Simulation summary

Compound & Space group & Case & Method & Remark & Result \\
\hline
Hf$_2$CS & R$\bar{3}$m, rhombohedral & lattice fixed to that of Hf$_2$CSe & rSCAN & - & average DOS within approximately ±0.2 eV of the Fermi level 0.312 states/eV per atom; average v$_F$ 3.914 10⁵ m/s \\
Ta$_2$ZrTiN$_4$ & P3m1, trigonal & - & DFT-PBEsol & - & average DOS within approximately ±0.2 eV of the Fermi level 0.355 states/eV per atom; shear modulus (VRH average) 168.9 GPa; modulus of elasticity (Hill average) 429.8 GPa; elastic stiffness coefficient c$_{11}$ 582.2 GPa; elastic stiffness coefficient c$_{12}$ 183.1 GPa; elastic stiffness coefficient c$_{13}$ 172.1 GPa \\
Ta$_2$NbCN$_2$ & Pm, monoclinic & [100]–[010] shear strain: +1.5% & DFT-r2SCAN & - & average DOS within approximately ±0.2 eV of the Fermi level 0.213 states/eV per atom; E$_{strain}$ 1.223 meV/atom; shear stress σ$_s$ 2.241 GPa \\
Mo$_2$RuNi & Pmm2, orthorhombic & - & DFT-PBEsol & - & average DOS within approximately ±0.2 eV of the Fermi level 1.007 states/eV per atom; average v$_F$ 3.493 10⁵ m/s; shear modulus (VRH average) 107.9 GPa; modulus of elasticity (Hill average) 287.2 GPa; polarization-averaged intraband plasma energy 5.576 eV; direction-averaged ρλ 6.826 10⁻¹⁶ Ω m² \\
SrCuP & P6$_3$/mmc, hexagonal & lattice fixed to that of BaCuP & optB88-vdW & - & average DOS within approximately ±0.2 eV of the Fermi level 0.118 states/eV per atom \\
FeNi$_5$ & Cmmm, orthorhombic & lattice fixed to that of PdNi$_5$ & vdW-DF-C09 & - & average DOS within approximately ±0.2 eV of the Fermi level 1.037 states/eV per atom; spin polarization near E$_F$ -67.71 %; maximum spin magnetic moment on a single atom 2.810 Bohr magnetons \\
Cu$_5$InGe & P4/mmm, tetragonal & - & WC & - & average DOS within approximately ±0.2 eV of the Fermi level 0.342 states/eV per atom \\
Si5C3 & R3m & +2% uniaxial strain along [0001] & DFT-HSE06 & doubtful: the cell isn't fully relaxed & average DOS within approximately ±0.2 eV of the Fermi level 0.171 states/eV per atom; E$_{strain}$ 5.718 meV/atom; uniaxial tensile stress (negative in compression) 6.531 GPa \\
AuCu$_2$Sn & Amm2, orthorhombic & - & SOGGA & - & average DOS within approximately ±0.2 eV of the Fermi level 0.258 states/eV per atom \\
InGa$_2$Bi$_3$ & I$\bar{4}$m2, tetragonal & - & DFT-r2SCAN & - & average DOS within approximately ±0.2 eV of the Fermi level 0.074 states/eV per atom \\
Au4SnSb & C2/m & - & OFR2 & - & average DOS within approximately ±0.2 eV of the Fermi level 0.413 states/eV per atom \\
Ga$_3$B$_2$P$_3$Sb$_2$ & R3m, rhombohedral & biaxial ε$_∥$ = -0.5%, (0001) plane & SCAN+rVV10 & - & average DOS within approximately ±0.2 eV of the Fermi level 0.110 states/eV per atom \\
CuAu-type NbIr & - & -1.5% [100] uniaxial strain, lateral dimensions fixed & OFR2 & - & average DOS within approximately ±0.2 eV of the Fermi level 0.800 states/eV per atom; average v$_F$ 6.306 10⁵ m/s; E$_{strain}$ 5.848 meV/atom; uniaxial tensile stress (negative in compression) -7.511 GPa \\
TaMn$_4$Os & F$\bar{4}$3m, cubic & - & r2SCAN+rVV10 & - & average DOS within approximately ±0.2 eV of the Fermi level 0.872 states/eV per atom \\
Nb4ZnSiC2 & P-6m2 & on the lattice of Nb4ZnAlC2 & DFT (LDA) & - & average DOS within approximately ±0.2 eV of the Fermi level 0.512 states/eV per atom \\
InSnSb$_2$ & R$\bar{3}$m, rhombohedral & - & DFT-HSE06 & doubtful & average DOS within approximately ±0.2 eV of the Fermi level 0.410 states/eV per atom \\